r2SCAN predicts that tetragonal Sr₃TiIrO₇ (space group I4mm, tetragonal) has a formation energy from the elements of -2.70 eV atom⁻¹.
r2SCAN+U gives orthorhombic sodium iron trifluoride (space group Pnma, orthorhombic) a C44 of 16.9 GPa, a C55 of 36.6 GPa and a C66 of 22.1 GPa.
HSE06 gives monoclinic Sr₃Ga₁₀TiO₂₀ (space group C2/m, monoclinic) a theoretical electronic band gap of 4.58 eV.
r2SCAN + spin-orbit coupling predicts that orthorhombic CsLu₂Cu₃Se₅ (space group Cmcm, orthorhombic) has an energy separation of the spin-split valence bands of 0.00 meV, a k-linear spin-splitting coefficient of the valence band of 0.00 eV Å, a conduction-electron spin splitting of 0.00 meV and a conduction band spin splitting parameter αc of 0.00 eV Å.
r2SCAN gives CuGaCr4S8 (space group F-43m) an electric field gradient Vzz at Cu of 0.029 ×10²¹ V/m², an EFG asymmetry parameter η at the Cu site of 0.00, a magnitude of CQ(Cu) of 0.152 MHz, a maximum copper nuclear quadrupole resonance (NQR) frequency of 0.076 MHz, an electric field gradient Vzz at Ga of 0.21 ×10²¹ V/m² and an EFG asymmetry parameter η at the Ga site of 0.00.
r2SCAN gives hexagonal Y₃ZnGa₃Sn₂ (space group P6̄2m, hexagonal) a worst-axis resistivity scaling figure of merit ρ0 × λ of 27.8 ×10⁻¹⁶ Ω m².
r2SCAN predicts that Mg2IrAg (space group P4/mmm) has a worst-axis resistivity scaling figure of merit ρ0 × λ of 14.2 ×10⁻¹⁶ Ω m².
r2SCAN gives Ti2SiAs3 (space group P-4m2) a Fermi-level density of states of 0.29 per eV per atom.